Calculated properties

| formula | system | functional | remark | result |
|---|---|---|---|---|
| corundum-type Ga2O3 | Bi(Ga) defect | r2SCAN | - | unpaired electrons (charge +2) 0.0; unpaired electrons (charge +1) 1; unpaired electrons (charge 0) 0.0; local moment on the Bi atom (charge +1, in its PAW sphere) 0.14 μB |
| HNMe2 adsorbed on bare bixbyite In2O3(111) | coverage 0.56 per nm², intact | r2SCAN+rVV10 | - | deformation energy of the surface 0.15 eV; deformation energy of the adsorbate 0.02 eV; interaction energy of the deformed adsorbate and surface -1.60 eV; nonlocal dispersion term of the adsorption energy -0.32 eV |
| amorphous ZrO2 | one H2O molecule, at one cell's lowest site, centred 1.95 Å from the nearest atom of the undisturbed glass, closest contact H to O 1.36 Å, at rest | r2SCAN+rVV10 | a learned potential made the glass; bonds of the glass change; for the intact gas, which may also react with the glass | Bader charge of the molecule -0.06 e; longest bond length in the molecule 1.059 Å; largest displacement of an atom of the glass 0.72 Å; strain energy of the glass 1.38 eV; strain energy that stays once the gas is removed 0.16 eV |
| [Ni(C2H3O2)(OH)(H2O)4] species in an aqueous medium | octahedral, triplet, ligand bound by 1 carboxyl O; ligand, in any protonation state: acetate | B3LYP-D4/C-PCM with 12 explicit outer waters | - | mean bond length from Ni to the ligand's carboxyl O 2.131 Å; mean bond length from Ni to hydroxide 2.038 Å; mean bond length from Ni to water 2.114 Å; number of hydrogen bonds donated to the outer waters 6; number of hydrogen bonds accepted from the outer waters 5 |
| SiH(GeH3)2–GeH3 + H2O (aqueous Si–Ge cleavage, SiGe cluster model) | in neat water with 3 additional explicit waters, associative route | LC-ωPBE-D3(BJ)/SMD//B3LYP-D4 | this method missed its lab check; the change with temperature is unreliable; ωB97M-V's barriers for Ge and SiGe are far above those from measured etch rates | log10 of the Eyring rate per bond in s⁻¹ (80 °C, in pure water) -8.1; log10 of the Eyring rate per bond in s⁻¹ (160 °C, in pure water) -5.7 |
| gas-phase dissociative ionization e⁻ + Ru(CO)2(CNMe) → Ru(CO)(CNMe) + CO⁺ + 2 e⁻ | CNMe: methyl isocyanide | ωB97M-V//ωB97X-D3(BJ) | not checked against measurements; a ground state's spin is unsure | thermochemical threshold energy at 0 K 16.00 eV |
| the gas-phase dissociative ionization e⁻ + SnCl(NMe2)2 → Sn(NMe2)2⁺ + Cl + 2 e⁻ | - | B2GP-PLYP-D3(BJ)//ωB97X-D3(BJ) | not checked against measurements | thermochemical threshold energy at 0 K 9.26 eV |
| Mn at the Σ9 (114)[1-10] symmetric tilt grain boundary in bcc Mo | substituting for Mo, 1.19 solute atoms per nm² | r2SCAN | - | shortest Mn-Mo distance 2.46 Å; Bader charge of the Mn solute -0.17 e; expansion normal to the boundary, relative to the clean one -0.06 Å |